Simulation summary

Q: What does scalar-relativistic LDA give for an isolated pair of neutral Cu and Rb atoms (lowest electronic state found, head-on collision, by centre-of-mass energy) (remark: not checked against measurements)?
A: The distance of closest approach (at 1000 eV) is 0.593 Å and the distance of closest approach (at 3000 eV) is 0.4125 Å.

Task: estimate the scalar-relativistic ωB97M-V result for an isolated system of one neutral titanium atom and one neutral vanadium atom (lowest electronic state found, head-on collision, vs. center-of-mass energy) (remark: not checked against measurements).
Answer: distance of closest approach (at 1000 eV) 0.4947 Å and distance of closest approach (at 3000 eV) 0.3312 Å

Task: estimate the scalar-relativistic MP2 result for an isolated system of one neutral zirconium atom and one neutral xenon atom (lowest electronic state found, head-on collision, vs. center-of-mass energy) (remark: not checked against measurements).
Answer: distance of closest approach (at 1 eV) 2.555 Å, distance of closest approach (at 3 eV) 2.257 Å, distance of closest approach (at 10 eV) 1.922 Å, distance of closest approach (at 30 eV) 1.615 Å, distance of closest approach (at 100 eV) 1.277 Å and distance of closest approach (at 300 eV) 0.978 Å

Q: What does scalar-relativistic LDA give for an isolated system of one neutral hydrogen atom and one neutral sulfur atom (lowest electronic state found, head-on collision, vs. center-of-mass energy) (remark: not checked against measurements)?
A: The distance of closest approach (at 1000 eV) is 0.1177 Å and the distance of closest approach (at 3000 eV) is 0.0543 Å.

Q: What does scalar-relativistic r2SCAN give for an isolated system of one neutral sulfur atom and one neutral indium atom (lowest electronic state found, head-on collision, vs. center-of-mass energy) (remark: not checked against measurements)?
A: The distance of closest approach (at 1000 eV) is 0.567 Å and the distance of closest approach (at 3000 eV) is 0.3841 Å.

Q: What does scalar-relativistic MP2 give for an isolated pair of neutral Ga and Rh atoms (lowest electronic state found, head-on collision, by centre-of-mass energy) (remark: not checked against measurements; far from CCSD(T), as second order isn't enough)?
A: The distance of closest approach (at 1 eV) is 1.677 Å, the distance of closest approach (at 3 eV) is 1.622 Å and the distance of closest approach (at 10 eV) is 1.496 Å.

Q: What does scalar-relativistic CCSD(T) give for an isolated system of one neutral iron atom and one neutral lead atom (lowest electronic state found, head-on collision, vs. center-of-mass energy) (remark: not checked against measurements)?
A: The distance of closest approach (at 300 eV) is 0.898 Å.

Task: estimate the scalar-relativistic ωB97M-V result for an isolated pair of neutral He and W atoms (lowest electronic state found, head-on collision, by centre-of-mass energy) (remark: not checked against measurements).
Answer: distance of closest approach (at 300 eV) 0.4717 Å, distance of closest approach (at 1000 eV) 0.2976 Å and distance of closest approach (at 3000 eV) 0.1829 Å

Task: estimate the scalar-relativistic ωB97M-V result for an isolated system of one neutral calcium atom and one neutral manganese atom (lowest electronic state found, head-on collision, vs. center-of-mass energy) (remark: not checked against measurements).
Answer: distance of closest approach (at 1 eV) 2.659 Å, distance of closest approach (at 3 eV) 1.920 Å, distance of closest approach (at 10 eV) 1.452 Å, distance of closest approach (at 30 eV) 1.183 Å, distance of closest approach (at 100 eV) 0.911 Å and distance of closest approach (at 300 eV) 0.695 Å

Q: What does scalar-relativistic PBE0 give for an isolated system of one neutral iron atom and one neutral barium atom (lowest electronic state found, head-on collision, vs. center-of-mass energy) (remark: not checked against measurements)?
A: The distance of closest approach (at 1 eV) is 1.967 Å, the distance of closest approach (at 3 eV) is 1.773 Å, the distance of closest approach (at 10 eV) is 1.558 Å, the distance of closest approach (at 30 eV) is 1.330 Å, the distance of closest approach (at 100 eV) is 1.077 Å and the distance of closest approach (at 300 eV) is 0.857 Å.

Q: What does scalar-relativistic LDA give for an isolated system of one neutral copper atom and one neutral tin atom (lowest electronic state found, head-on collision, vs. center-of-mass energy) (remark: not checked against measurements)?
A: The distance of closest approach (at 1 eV) is 1.790 Å, the distance of closest approach (at 3 eV) is 1.711 Å, the distance of closest approach (at 10 eV) is 1.551 Å, the distance of closest approach (at 30 eV) is 1.344 Å, the distance of closest approach (at 100 eV) is 1.096 Å and the distance of closest approach (at 300 eV) is 0.864 Å.

Q: What does scalar-relativistic PBE0 give for an isolated pair of neutral V and Br atoms (lowest electronic state found, head-on collision, by centre-of-mass energy) (remark: not checked against measurements)?
A: The distance of closest approach (at 1000 eV) is 0.550 Å and the distance of closest approach (at 3000 eV) is 0.384 Å.

Q: What does scalar-relativistic Hartree-Fock give for an isolated system of one neutral germanium atom and one neutral strontium atom (lowest electronic state found, head-on collision, vs. center-of-mass energy) (remark: not checked against measurements)?
A: The distance of closest approach (at 1000 eV) is 0.614 Å and the distance of closest approach (at 3000 eV) is 0.4301 Å.

Task: estimate the scalar-relativistic r2SCAN result for an isolated system of one neutral lithium atom and one neutral palladium atom (lowest electronic state found, head-on collision, vs. center-of-mass energy) (remark: not checked against measurements).
Answer: distance of closest approach (at 1 eV) 1.494 Å, distance of closest approach (at 3 eV) 1.366 Å, distance of closest approach (at 10 eV) 1.158 Å, distance of closest approach (at 30 eV) 0.945 Å, distance of closest approach (at 100 eV) 0.704 Å and distance of closest approach (at 300 eV) 0.500 Å

Q: What does scalar-relativistic r2SCAN give for an isolated system of one neutral boron atom and one neutral antimony atom (lowest electronic state found, head-on collision, vs. center-of-mass energy) (remark: not checked against measurements)?
A: The distance of closest approach (at 1000 eV) is 0.4025 Å and the distance of closest approach (at 3000 eV) is 0.2544 Å.

Q: What does scalar-relativistic LDA give for an isolated system of one neutral cadmium atom and one neutral iridium atom (lowest electronic state found, head-on collision, vs. center-of-mass energy) (remark: not checked against measurements)?
A: The distance of closest approach (at 300 eV) is 0.983 Å, the distance of closest approach (at 1000 eV) is 0.743 Å and the distance of closest approach (at 3000 eV) is 0.548 Å.

Q: What does scalar-relativistic Hartree-Fock give for an isolated system of one neutral silicon atom and one neutral strontium atom (lowest electronic state found, head-on collision, vs. center-of-mass energy) (remark: not checked against measurements)?
A: The distance of closest approach (at 1000 eV) is 0.516 Å and the distance of closest approach (at 3000 eV) is 0.3381 Å.

Q: What does scalar-relativistic r2SCAN give for an isolated system of one neutral scandium atom and one neutral lutetium atom (lowest electronic state found, head-on collision, vs. center-of-mass energy) (remark: not checked against measurements)?
A: The distance of closest approach (at 1 eV) is 1.989 Å, the distance of closest approach (at 3 eV) is 1.824 Å, the distance of closest approach (at 10 eV) is 1.584 Å, the distance of closest approach (at 30 eV) is 1.335 Å, the distance of closest approach (at 100 eV) is 1.061 Å and the distance of closest approach (at 300 eV) is 0.832 Å.

Task: estimate the scalar-relativistic r2SCAN result for an isolated system of one neutral carbon atom and one neutral krypton atom (lowest electronic state found, head-on collision, vs. center-of-mass energy) (remark: not checked against measurements).
Answer: distance of closest approach (at 1 eV) 1.792 Å, distance of closest approach (at 3 eV) 1.573 Å, distance of closest approach (at 10 eV) 1.315 Å, distance of closest approach (at 30 eV) 1.083 Å, distance of closest approach (at 100 eV) 0.829 Å and distance of closest approach (at 300 eV) 0.592 Å

Q: What does scalar-relativistic LDA give for an isolated system of one neutral beryllium atom and one neutral hafnium atom (lowest electronic state found, head-on collision, vs. center-of-mass energy) (remark: not checked against measurements)?
A: The distance of closest approach (at 300 eV) is 0.572 Å, the distance of closest approach (at 1000 eV) is 0.3825 Å and the distance of closest approach (at 3000 eV) is 0.2451 Å.

Q: What does scalar-relativistic Hartree-Fock give for an isolated pair of neutral Cr and Sn atoms (lowest electronic state found, head-on collision, by centre-of-mass energy) (remark: not checked against measurements)?
A: The distance of closest approach (at 1000 eV) is 0.611 Å and the distance of closest approach (at 3000 eV) is 0.4304 Å.

Task: estimate the scalar-relativistic ωB97M-V result for an isolated system of one neutral sulfur atom and one neutral lutetium atom (lowest electronic state found, head-on collision, vs. center-of-mass energy) (remark: not checked against measurements).
Answer: distance of closest approach (at 1 eV) 1.723 Å, distance of closest approach (at 3 eV) 1.667 Å, distance of closest approach (at 10 eV) 1.529 Å, distance of closest approach (at 30 eV) 1.315 Å, distance of closest approach (at 100 eV) 1.044 Å and distance of closest approach (at 300 eV) 0.807 Å

Q: What does scalar-relativistic Hartree-Fock give for an isolated system of one neutral rhodium atom and one neutral barium atom (lowest electronic state found, head-on collision, vs. center-of-mass energy) (remark: not checked against measurements)?
A: The distance of closest approach (at 3 eV) is 1.934 Å, the distance of closest approach (at 10 eV) is 1.695 Å, the distance of closest approach (at 30 eV) is 1.473 Å, the distance of closest approach (at 100 eV) is 1.217 Å, the distance of closest approach (at 300 eV) is 0.983 Å and the distance of closest approach (at 1000 eV) is 0.723 Å.

Task: estimate the scalar-relativistic MP2 result for an isolated system of one neutral calcium atom and one neutral vanadium atom (lowest electronic state found, head-on collision, vs. center-of-mass energy) (remark: not checked against measurements; less sure, as one determinant describes the pair poorly).
Answer: distance of closest approach (at 1 eV) 2.212 Å and distance of closest approach (at 3 eV) 1.782 Å

Q: What does scalar-relativistic PBE0 give for an isolated system of one neutral ruthenium atom and one neutral bismuth atom (lowest electronic state found, head-on collision, vs. center-of-mass energy) (remark: not checked against measurements; lacks spin-orbit coupling, which matters here)?
A: The distance of closest approach (at 1 eV) is 2.034 Å, the distance of closest approach (at 3 eV) is 1.939 Å, the distance of closest approach (at 10 eV) is 1.766 Å, the distance of closest approach (at 30 eV) is 1.546 Å and the distance of closest approach (at 100 eV) is 1.269 Å.

Q: What does scalar-relativistic LDA give for an isolated pair of neutral Cl and Se atoms (lowest electronic state found, head-on collision, by centre-of-mass energy) (remark: not checked against measurements)?
A: The distance of closest approach (at 1000 eV) is 0.520 Å and the distance of closest approach (at 3000 eV) is 0.3457 Å.

Task: estimate the scalar-relativistic CCSD(T) result for an isolated system of one neutral gallium atom and one neutral bismuth atom (lowest electronic state found, head-on collision, vs. center-of-mass energy) (remark: not checked against measurements).
Answer: distance of closest approach (at 300 eV) 0.932 Å

Q: What does scalar-relativistic CCSD(T) give for an isolated system of one neutral nickel atom and one neutral rhenium atom (lowest electronic state found, head-on collision, vs. center-of-mass energy) (remark: not checked against measurements; lacks spin-orbit coupling, which matters here)?
A: The distance of closest approach (at 10 eV) is 1.515 Å and the distance of closest approach (at 30 eV) is 1.306 Å.

Q: What does scalar-relativistic MP2 give for an isolated pair of neutral Ne and Tc atoms (lowest electronic state found, head-on collision, by centre-of-mass energy) (remark: not checked against measurements)?
A: The distance of closest approach (at 1 eV) is 2.140 Å, the distance of closest approach (at 3 eV) is 1.794 Å, the distance of closest approach (at 10 eV) is 1.474 Å, the distance of closest approach (at 30 eV) is 1.204 Å, the distance of closest approach (at 100 eV) is 0.910 Å and the distance of closest approach (at 300 eV) is 0.680 Å.

Task: estimate the scalar-relativistic Hartree-Fock result for an isolated neutral Re–Re atom pair (lowest electronic state found, head-on collision, vs. center-of-mass energy) (remark: not checked against measurements).
Answer: distance of closest approach (at 300 eV) 0.987 Å, distance of closest approach (at 1000 eV) 0.762 Å and distance of closest approach (at 3000 eV) 0.580 Å

Task: estimate the scalar-relativistic r2SCAN result for an isolated system of one neutral iron atom and one neutral gallium atom (lowest electronic state found, head-on collision, vs. center-of-mass energy) (remark: not checked against measurements).
Answer: distance of closest approach (at 1000 eV) 0.535 Å and distance of closest approach (at 3000 eV) 0.3807 Å

Q: What does scalar-relativistic CCSD(T) give for an isolated system of one neutral hydrogen atom and one neutral oxygen atom (lowest electronic state found, head-on collision, vs. center-of-mass energy) (remark: not checked against measurements)?
A: The distance of closest approach (at 1 eV) is 0.657 Å, the distance of closest approach (at 3 eV) is 0.624 Å, the distance of closest approach (at 10 eV) is 0.546 Å, the distance of closest approach (at 30 eV) is 0.4374 Å, the distance of closest approach (at 100 eV) is 0.2956 Å and the distance of closest approach (at 300 eV) is 0.1721 Å.